[RPBE] single chromium adatom at the B-type step edge, with its triangular microfacet, on iridium (111) (remark: the same calculation in r2SCAN+rVV10 missed its lab check on metal adatoms): adatom adsorption energy at the lower step edge, referenced to the isolated atom (negative if bound) = -3.669 eV
[r²SCAN+rVV10] a single Al adatom at an A step (with a square microfacet), with Zn in every second site of its edge, of Al(111) (remark: this method missed its lab check on metal adatoms; the adatom is metastable, as it's lower once it enters or rearranges the surface; the added element's arrangement is assumed): adatom adsorption energy at the lower step edge, referenced to the isolated atom (negative if bound) = -3.665 eV
[r²SCAN+rVV10] single titanium adatom at the B-type step edge, with its triangular microfacet, on platinum (111) (remark: this method missed its lab check on metal adatoms; the adatom is metastable, as it's lower once it enters or rearranges the surface; the slab's magnetism may be an artefact): adatom adsorption energy at the lower step edge, referenced to the isolated atom (negative if bound) = -7.354 eV